Calculated properties

| compound | symmetry | system | method | remark | net spin moment of the cell [μB] | largest spin moment on one atom [μB] |
|---|---|---|---|---|---|---|
| Mn₂CaNAs | Cmcm | Bᵢ (q = 0), 30-atom cell | PBEsol | doubtful: the moment doesn't fit the electron count, so bands are partly filled on this k-mesh | 2.437 | 1.806 |